When ScSbGe2Se5 in P3m1 is calculated with rVV10, the density is 5.188 g/cm3, the average nearest-neighbour interatomic distance is 2.774 angstrom, the lattice parameter a is 4.021 angstrom, the lattice parameter c is 16.15 angstrom, the mean separation ⟨d⟩ between scandium and its 6 closest neighbors is 2.773 angstrom and the mean separation ⟨d⟩ between antimony and its 6 closest neighbors is 2.963 angstrom. We ran GGA-PBEsol on Y4S3O3 in Pnc2 and found that its density is 4.088 g/cm3, its average nearest-neighbour interatomic distance is 2.301 angstrom, its lattice parameter a is 7.132 angstrom, its unit-cell edge length b is 9.096 angstrom, its lattice parameter c is 6.260 angstrom and its mean separation ⟨d⟩ between oxygen and its 4 closest neighbors is 2.423 angstrom. When InAlN2 in P4/mmm is calculated with GGA-PBE, the density is 6.392 g/cm3, the average nearest-neighbour interatomic distance is 2.225 angstrom, the mean separation ⟨d⟩ between aluminum and its 6 closest neighbors is 2.226 angstrom and the mean separation ⟨d⟩ between indium and its 6 closest neighbors is 2.226 angstrom. When Bi4O4TeSe in Cmmm is calculated with GGA-PBEsol, the density is 9.627 g/cm3, the average nearest-neighbour interatomic distance is 2.526 angstrom, the mean separation ⟨d⟩ between selenium and its 20 closest neighbors is 3.586 angstrom and the mean separation ⟨d⟩ between tellurium and its 20 closest neighbors is 3.587 angstrom. We ran DFT-LDA on Y4AsPS3 in P-6m2 and found that its density is 4.372 g/cm3, its average nearest-neighbour interatomic distance is 2.688 angstrom, its lattice parameter a is 8.067 angstrom, its lattice parameter c is 3.758 angstrom, its mean separation ⟨d⟩ between phosphorus and its 6 closest neighbors is 2.993 angstrom and its mean separation ⟨d⟩ between arsenic and its 6 closest neighbors is 2.992 angstrom. We ran rVV10 on SnGe2Si3C6 in P-62m and found that its density is 3.553 g/cm3, its average nearest-neighbour interatomic distance is 1.860 angstrom, its lattice parameter a is 5.626 angstrom, its lattice parameter c is 7.166 angstrom, its mean separation ⟨d⟩ between germanium and its 3 closest neighbors is 1.813 angstrom and its mean separation ⟨d⟩ between tin and its 3 closest neighbors is 2.006 angstrom. We ran GGA-PBEsol on InAlS3 in R32 and found that its density is 4.063 g/cm3, its average nearest-neighbour interatomic distance is 2.448 angstrom, its lattice parameter a is 6.316 angstrom, its lattice parameter c is 16.89 angstrom and its mean separation ⟨d⟩ between aluminum and its 6 closest neighbors is 2.436 angstrom. We ran GGA-PBE on Ga2AlSc2YN6 in Pmm2 and found that its density is 5.317 g/cm3, its average nearest-neighbour interatomic distance is 2.143 angstrom, its lattice parameter a is 3.141 angstrom, its unit-cell edge length b is 4.539 angstrom, its lattice parameter c is 9.405 angstrom and its mean separation ⟨d⟩ between scandium and its 6 closest neighbors is 2.244 angstrom. We ran GGA-PBE on Ti4PbSnBa2O12 in Amm2 and found that its density is 5.661 g/cm3, its average nearest-neighbour interatomic distance is 2.010 angstrom, its lattice parameter a is 7.725 angstrom, its unit-cell edge length b is 7.708 angstrom, its lattice parameter c is 9.695 angstrom and its mean separation ⟨d⟩ between lead and its 4 closest neighbors is 2.514 angstrom. When InAl3P2O10 in P1 is calculated with r2SCAN meta-GGA, the density is 4.224 g/cm3, the average nearest-neighbour interatomic distance is 1.667 angstrom, the lattice parameter a is 4.819 angstrom, the unit-cell edge length b is 6.100 angstrom, the lattice parameter c is 6.402 angstrom and the mean separation ⟨d⟩ between indium and its 5 closest neighbors is 2.486 angstrom. When MoWO6 in P4mm is calculated with GGA-PBE, the density is 5.403 g/cm3, the average nearest-neighbour interatomic distance is 1.822 angstrom, the lattice parameter a is 5.331 angstrom, the lattice parameter c is 4.063 angstrom, the mean separation ⟨d⟩ between tungsten and its 5 closest neighbors is 1.883 angstrom and the mean separation ⟨d⟩ between molybdenum and its 5 closest neighbors is 1.867 angstrom. When ZrHfCl8 in P2 is calculated with PBE+D3(BJ), the density is 3.351 g/cm3, the average nearest-neighbour interatomic distance is 2.386 angstrom, the lattice parameter a is 6.193 angstrom, the unit-cell edge length b is 7.395 angstrom, the lattice parameter c is 6.316 angstrom and the lattice angle β of the conventional cell is 108.6 °. When Sr4Hf2ZrTiO12 in P4/m is calculated with GGA-PBEsol, the density is 6.579 g/cm3, the average nearest-neighbour interatomic distance is 2.131 angstrom, the lattice parameter a is 5.661 angstrom, the lattice parameter c is 8.178 angstrom, the mean separation ⟨d⟩ between zirconium and its 6 closest neighbors is 2.076 angstrom and the mean separation ⟨d⟩ between titanium and its 6 closest neighbors is 1.975 angstrom. When NbAg2LiS4 in P-42m is calculated with GGA-PBEsol, the density is 3.514 g/cm3, the average nearest-neighbour interatomic distance is 2.380 angstrom, the lattice parameter a is 5.865 angstrom, the lattice parameter c is 6.097 angstrom, the mean separation ⟨d⟩ between lithium and its 4 closest neighbors is 2.472 angstrom and the mean separation ⟨d⟩ between silver and its 4 closest neighbors is 2.511 angstrom. When Zn4Hg3MgS8 in R3m is calculated with r2SCAN meta-GGA, the density is 5.343 g/cm3, the average nearest-neighbour interatomic distance is 2.379 angstrom, the lattice parameter a is 7.905 angstrom, the lattice parameter c is 19.71 angstrom, the mean separation ⟨d⟩ between mercury and its 4 closest neighbors is 2.532 angstrom and the mean separation ⟨d⟩ between magnesium and its 4 closest neighbors is 2.430 angstrom. We ran GGA-PBEsol on Pb4TeS3 in Pm-3m and found that its density is 7.867 g/cm3, its average nearest-neighbour interatomic distance is 3.028 angstrom, its lattice parameter a is 6.057 angstrom, its mean separation ⟨d⟩ between sulfur and its 6 closest neighbors is 3.028 angstrom and its mean separation ⟨d⟩ between tellurium and its 6 closest neighbors is 3.028 angstrom.